DFT results

At the r²SCAN level, an In atom (bonded to 6 O; 3.42 Å from the defect) at an O vacancy holding two H (charge 0; as two H on metals; the missing O was bonded to 3 In and 1 Ga; nearest metals Ga at 2.1 Å, In at 2.2 Å, In at 2.2 Å, In at 2.3 Å and In at 3.6 Å) in amorphous In-Ga-O with In:Ga = 3:1 (remark: such values missed their lab check, which had only other elements; a learned potential made the glass) shows a C_Q(¹¹⁵In) of 259 MHz and an electric field gradient asymmetry parameter of 0.15. At the r2SCAN+rVV10//rev-vdW-DF2 level, the reaction HCN* → CN* + H* on Al/Cu-terminated θ-CuAl2(101) (remark: not checked against measurements) shows a reaction energy for separately adsorbed reactants and products of 0.12 eV. According to PBEsol, antipolar orthorhombic (Pbca) Hf0.5Zr0.5O2 with Be on 3.12% of the cation sites and compensating vacancies on 1.56% of the O sites (clamped to the polar phase's (111) plane at -2% biaxial strain, in its own lowest orientation, one quasi-random Zr16Hf15BeO63 cell) (remark: not checked against measurements) has a shortest edge length of the pseudo-cubic unit cell of 4.981 Å, an intermediate axis length of the pseudocubic unit cell of 5.042 Å and a longest pseudocubic axis of 5.197 Å. At the harmonic transition-state theory on r2SCAN+rVV10//rev-vdW-DF2 level, SiH2I2* scission to SiHI2* + H* on Si-terminated IrSi (011) (axis convention b < a < c) precovered by 7.6 Si nm⁻² (supercell area of 1.57 nm²) (remark: the same calculation in rev-vdW-DF2 missed its lab check on clean surfaces' barriers) shows a log10 k_fwd (s⁻¹) at 200 °C of 11.1, a log10 k_fwd (s⁻¹) at 300 °C of 11.3, a log10 k_fwd (s⁻¹) at 400 °C of 11.5, a log10 kb (s⁻¹ per site, unit coverages) at 300 °C of -11.2 and a log10 of the reaction probability per gas-surface collision at 300 °C of -0.5. At the B3LYP-D4/C-PCM level, aqueous Si-O scission with HF2⁻ as the etching species (Si(OSiH3)(OH)2-OSiH3 cluster for SiO2) (no added explicit waters, c(etchant) = 1 mol dm⁻³, via an associative pathway) (remark: this method missed its lab check; with so few waters the barrier may be far off) shows a Gibbs free energy rise ΔG (25 °C, between the two barrier-defining points of ωB97M-V) of 55.2 kJ mol⁻¹. At the r²SCAN level, the Sc-decorated Σ17 [001](530) symmetric tilt GB of bcc-Mo (solute coverage 1.15 atoms/nm²) (remark: this method missed its lab check) shows a strongest-binding-site segregation energy, relative to the most stable site in bulk Mo (negative if bound) of -0.48 eV. According to r²SCAN, ZrN in Fm-3m (in biaxial tension in (111), equal strains in the plane, free along its normal) (remark: past the first instability in r2SCAN) has a frequency of the softest non-translational phonon mode in a small supercell under 12% biaxial strain (negative values denote imaginary modes) of -1.04 THz, a frequency of the softest non-translational phonon mode in a small supercell under 14% biaxial strain (negative values denote imaginary modes) of -1.92 THz and a frequency of the softest non-translational phonon mode in a small supercell under 16% biaxial strain (negative values denote imaginary modes) of -2.56 THz. At the r2SCAN+rVV10 level, O3/β-Si3N4(0001) with 6.0 nm⁻² Si–H and 6.0 nm⁻² NH (0.67 intact molecules per nm²) (remark: the gap nearly closes, so it's sensitive to the cell and method; at best metastable, as a reacted form is lower in r2SCAN+rVV10) shows an adsorbate charge state from Bader charge analysis (net charge, electron gain negative) of -0.33 e, a ΔE_vac on adsorption of 0.48 eV and an adsorbate magnetic moment, Hirshfeld spin analysis, magnitude of 0.33 Bohr magnetons. At the PBEsol ΔSCF on r2SCAN+rVV10 geometries level, a Si atom (in SiH3; bonded to 3 H, and to 3 W of the surface) of the adsorbed product of the step SiH3(NiPr2) → SiH3* + NiPr2* on O(2×1)/W(110) with threefold-hollow adsorption at θ_O = 0.5 (0.88 nm⁻² coverage) (remark: not checked against measurements; the product may have lower forms) shows a vacuum-referenced Si 2p3/2 BE shift (adsorbate-free substrate's work function added) from the gas-phase SiH3(NiPr2) value for Si with bonds to 3 H and N of -1.71 eV. According to RPBE on rescaled r2SCAN geometries, a free-standing (111) slab, 0.64 nm thick, of tantalum mononitride (TaN) in #225 (5 atomic layers, Ta-terminated on both sides, T = 300 K, transport along [10-1]) (remark: not checked against measurements) has a Sharvin conductance per width GSh/W at a Fermi-level offset of -0.2 eV of 4.54 G₀/nm, a Sharvin conductance per width GSh/W at a Fermi-level offset of -0.1 eV of 4.97 G₀/nm, a Sharvin conductance per width GSh/W at a Fermi-level offset of +0.1 eV of 7.34 G₀/nm and a Sharvin conductance per width GSh/W at a Fermi-level offset of +0.2 eV of 7.82 G₀/nm. At the r2SCAN on r2SCAN+rVV10 geometries level, the reaction Si-OH + H2S → Si-SH + H2O of one molecule with one Si-OH bond in Si36O75H6 model of amorphous SiO2 with a 1:6 OH-to-Si ratio (reaction at Si in 4-fold O coordination, cleaving a representative 1.61 Å bond to O that links 1 H and 1 Si at an angle of 117°) (remark: barely checked against measurements; the glass is a bond-switching model; probably about 0.2 eV too low, to judge by coupled cluster on molecules; the highest of 2 saddles; a higher saddle may lie on the way) shows a saddle-point energy (isolated molecule + pristine glass taken as zero) of 1.92 eV and an energy barrier relative to the most stable pre-reaction complex at the bond of 1.84 eV. At the LDA level, a parallel bilayer of GaSe-type GaTe sliding from AbbA BccB to AbbA CaaC stacking (stacking listed bottom to top, anions in uppercase) (remark: the same calculation in r2SCAN+rVV10 missed its lab check) shows a shear domain-wall width w from the Frenkel-Kontorova (FK) model of 3.65 nm. At the DD-RSH-CAM level, an indium dopant on a germanium site in ordered GeSe0.25S0.75 in #2 (ordered-alloy cell, site 2i, S coordination number 3, mean interatomic distance to these S atoms 2.44 Å) (remark: a charge may not be stable; this method missed its lab check on levels) shows a PL FWHM (300 K, electron capture, initial charge 0) of 0.29 eV. According to r²SCAN, C11b-WSi2 (112)[1-10] STGB with interstitial B (1 solute atom per 0.82 nm²) (remark: not checked against measurements) has a most negative segregation energy from an interstitial site in bulk WSi2 (negative if segregation is favoured) of -1.86 eV. According to HSE06, a tin dopant on a magnesium site in B1 magnesia (charge +1, spin 1/2, about Oh symmetry, nucleus: Mg with 6 O at 2.06 to 2.11 Å, 4.25 Å from the atom with the most spin, mean of 6 alike) (remark: this charge is never the stable one) has a CQ(²⁵Mg) of -1.36 MHz, an asymmetry parameter η of 0.00, a Voronoi atomic spin population ρ of 0.009 electrons, a s contribution to the site's PAW-sphere spin magnetisation of 0.002 electrons, an atomic p spin population ρp (PAW sphere) of 0.002 electrons and a d-projected spin magnetization within the atom's PAW sphere of 0.001 electrons. According to r2SCAN+rVV10, a gain peak (mostly the antisymmetric deformation of CH3 bonded to C; the lower in wavenumber of 2 such) in the infrared difference spectrum (after less before, reacting groups only, field normal to the surface, 20 cm-1 line width) of the step Cu(acac)2 → Cu(acac)* + acac* on pristine Ru(0001) slab (1.0 nm² surface cell) (remark: such values missed their lab check in r2SCAN+rVV10; the product may have lower forms) has a band position (harmonic approximation) of 1446 cm^-1. According to r²SCAN, Ru_Si substitutional defect at the coincidence-site interface of tetragonal-phase MoSi2(110) and Ta-terminated WC-structured TaN(0001) (interfacial solute density of one atom per 0.71 nm², 4:9 surface cells in coincidence at 0.1°, TaN side strained by 2.8% and 2.5%) (remark: not checked against measurements; an idealized interface, with no sites tried inside the TaN; may not be fully relaxed) has a segregation energy at the most stable site, relative to a substitutional site in bulk MoSi2 (negative = favorable segregation) of -3.26 eV. At the harmonic transition-state theory on RPBE//rev-vdW-DF2 level, the reaction Ir(C2H4)2(acac)* → Ir(C2H4)(acac)* + C2H4* on Ir(111) precovered with 5.6 CO per nm² (1.61 nm² cell, acac: acetylacetonate) (remark: may be too fast, as any rise to the separated fragments isn't counted) shows a decadic logarithm of the reactive sticking coefficient at 300 °C in the absence of blocking by the layer of -32.9. According to PBEsol, the band of the symmetric N-C stretch of CH3 bonded to N (mixed with the N-N stretch of NH bonded to Hf and N; one mode per cell) at the reacting site after the step O-HfCl3* + Me2NNH2 → O-HfCl2(NHNMe2)* + HCl (earlier: HfCl4 binds at O-H and loses Cl as HCl) on α-cristobalite SiO2(101) with a single-silanol density of 4.9 nm⁻² (1.6 nm² surface cell) (remark: not checked against measurements; the product may have lower forms; rough, from few k-points) has a per-cell infrared absorption intensity summed over x and y in the surface plane of 140 km/mol. At the ωB97M-V/SMD//B3LYP-D4 level, the fourth transition state in the aqueous cleavage of the Ti-O bond of Ti(OH)3-OTi(OH)3 (a cluster model of TiO2) by HF2⁻ with NH4⁺ (3 further explicit waters, etchant at 1 mol/L, its parts already together, a path on which the metal first binds the new group; at this point: Ti-O breaks) shows a Wiberg bond order (WBO) of the titanium–oxygen bond to the leaving group of 0.07, an IAO-derived charge of the titanium center of 1.57 e and an IAO charge q(O) of the leaving atom of -0.83 e. At the r²SCAN level, an O atom (bonded to 1 In, 1 Ga and 2 Zn; 2.84 Å from the defect) at interstitial H (charge -1; as H on metal; nearest metals Zn at 1.8 Å, Zn at 1.8 Å, Zn at 2.5 Å, Zn at 2.7 Å and In at 3.0 Å) in amorphous In-Ga-Zn-O (In:Ga:Zn = 1:1:2) (remark: not checked against measurements; a learned potential made the glass; usually not the lowest form at this charge; without the cell's charged background, about 0.2 eV higher per unit of positive charge; with the core hole its sign may differ) shows an initial-state chemical shift of the O 1s binding energy from its mean in the defect-free film of 0.09 eV and a defect-induced initial-state shift in the O 1s binding energy of the same atom of -0.09 eV. According to r2SCAN+rVV10, the band of the Si-N stretch of N bonded to two C and Si (one mode per cell) at the reacting site after the step O-H* + SiMe2(NMe2)2 → O-SiMe2(NMe2)* + HNMe2 on hydroxylated α-Al2O3(0001), with 15.3 bridging OH per nm² (1.4 nm² cell) (remark: the product may have lower forms) has a share of the assigned vibration in the band of 31 %. At the r2SCAN+rVV10 level, MoF6 adsorbed on the clean AlN(10-10) surface (coverage 1.08 per nm², reacted: split into MoF4 (on Al and N) and 2 × F (on Al), 2 Mo-F bonds opened) (remark: not checked against measurements; other products may be lower) shows an energy change on reactive adsorption of the gas-phase molecule (negative if exothermic) of -7.34 eV. At the harmonic transition-state theory on r2SCAN+rVV10//rev-vdW-DF2 level, the reaction Ru(Me-amd)2(CO)2* → Ru(Me-amd)(CO)2* + Me-amd* on Al-terminated RuAl(100) precovered with 22.3 Ru per nm² (1.61 nm² cell, Me-amd: N,N'-dimethylacetamidinate) (remark: the same calculation in rev-vdW-DF2 missed its lab check on clean surfaces' barriers; the surface itself rearranges; may include the slab's own magnetism; the layer rearranges into a higher form than its reference, and a lower one may exist; the search may have missed a lower arrangement of the layer; no saddle, as the path falls straight to the products; may be too fast, as any rise to the separated fragments isn't counted) shows a log10 of the reaction probability per gas-surface collision at 300 °C of 0.0.